DFT results

According to GGA-PBE, Sc₂TaNbO₈ in P2 has a density of 5.698 g/cm³, a mean distance to the nearest neighbour of 1.961 Å, a lattice constant a of 4.842 Å, a lattice constant b of 5.755 Å, a lattice constant c of 5.143 Å and a β of the conventional cell of 91.23 °.

At the GGA-PBE level, YScInAlO₆ in R3 shows a density of 5.127 g/cm³, a mean distance to the nearest neighbour of 2.026 Å, a lattice constant a of 5.407 Å, a lattice constant c of 14.26 Å, a mean distance from Sc to its 6 nearest neighbours of 2.156 Å and a mean distance from Y to its 6 nearest neighbours of 2.280 Å.